According to PBE, HfOS (P213) has a hole conductivity effective mass (directional harmonic mean) of 0.606 m0.
At the LDA level, Pb3ZrTi2O9 (Pmm2) ((100)-plane biaxial strain: +3%) shows a hole conductivity effective mass (directional harmonic mean) of 0.488 m0, an energy relative to the unstrained structure of 12.74 meV atom⁻¹ and a mean in-plane stress (negative in compression) of 5.152 GPa.
At the PBE level, LiCrAsBr (P3m1) shows a hole conductivity effective mass (directional harmonic mean) of 1.034 m0 and a largest on-site spin moment of 2.895 Bohr magnetons.
At the r2SCAN level, Li7Mn4RhO12 (C2) shows a hole conductivity effective mass (directional harmonic mean) of 3.410 m0 and a largest on-site spin moment of 3.650 Bohr magnetons.